PET-OMat-S (machine-learned potential) predicts that monoclinic Cd4Hg2SeSTe4 (C2) has a formation energy of -0.37 eV/atom. DFT-PBEsol gives orthorhombic CrMo2CN2 (Imm2) a formation energy of -0.27 eV/atom. vdW-DF gives CaPt3O6 (Cmmm) a formation energy of -1.25 eV/atom. PET-OMat-S (machine-learned potential) gives rhombohedral Ru2PtNiAl4 (R-3m) a formation energy of -0.78 eV/atom.